Q: What does r2SCAN with spin–orbit coupling give for holes in Sr2Ca(AsO4)2 (space group R-3m, #166)?
A: The absolute Seebeck coefficient S(T = 300 K) at doping level N = 1e+18 cm⁻³ is 722 μV K⁻¹, the absolute Seebeck coefficient S(T = 300 K) at doping level N = 1e+19 cm⁻³ is 524 μV K⁻¹, the absolute Seebeck coefficient S(T = 300 K) at doping level N = 1e+20 cm⁻³ is 328 μV K⁻¹ and the absolute Seebeck coefficient S(T = 300 K) at doping level N = 1e+21 cm⁻³ is 152 μV K⁻¹.

Task: estimate the DFT (r2SCAN) result for RhSbSe (space group P213, #198) (remark: signs depend on the cell's orientation).
Answer: electronic term of the EO tensor element r41 0.16 pm/V

Task: estimate the r2SCAN with spin–orbit coupling result for electrons as charge carriers in AgCuGeSe3 (space group Cc, #9) (remark: The undoped crystal's own electrons and holes change the coefficient by 10 μV/K or more up to 10¹⁸ per cm³ at 300 K, up to 10¹⁹ at 600 K and up to 10²⁰ at 900 K, and the second set's often at heavier doping and lower temperature too. Those values hang on the gap, and on giving electrons and holes the same relaxation time. r2SCAN usually makes a gap too narrow. HSE06 gives these bands a gap of 0.41 eV).
Answer: absolute Seebeck coefficient S(T = 300 K) at doping level N = 1e+18 cm⁻³ -93 μV K⁻¹, absolute Seebeck coefficient S(T = 300 K) at doping level N = 1e+19 cm⁻³ -78 μV K⁻¹ and absolute Seebeck coefficient S(T = 300 K) at doping level N = 1e+20 cm⁻³ -62 μV K⁻¹

Task: estimate the DFT (r2SCAN) result for melilite-type Ba2ZnGe2O7.
Answer: highest LO frequency of the IR-active modes 847 cm^-1

Q: What does hybrid DFT (HSE06) give for Ca3Mn2Si4O14 (space group C2/c)?
A: The high-frequency dielectric constant ε∞ is 3.15, the refractive index is 1.77, the optical anisotropy Δn is 0.085, the below-bandgap Fresnel reflectance is 0.078 and the electronic polarizability αe is 27.1 Å³ per formula unit.

Q: What does DFT (r2SCAN) give for MgCd2S3 (space group Cmc21, #36)?
A: The average phonon frequency of the Mg atoms is 259 cm^-1, the average phonon frequency of the Cd atoms is 98 cm^-1 and the average phonon frequency of the S atoms is 244 cm^-1.

Task: estimate the r2SCAN and HSE06 result for Li3Nb4O12 (space group P1, #1) (remark: signs depend on the cell's orientation).
Answer: piezoelectric modulus d31 1.1 pC/N, piezoelectric modulus d32 1.8 pC/N, piezoelectric modulus d33 -9.3 pC/N, piezoelectric modulus d34 0.3 pC/N, piezoelectric modulus d35 -5.6 pC/N and piezoelectric modulus d36 -5.0 pC/N

Q: What does DFT (r2SCAN) give for SrZnO2 (space group Pna21, #33)?
A: The Fröhlich α (electrons) is 1.57, the e⁻ polaron binding energy is 93 meV, the electron polaron mass is 0.48 m0, the Frohlich coupling strength for holes is 8.34 and the mean longitudinal optical phonon energy is 58 meV.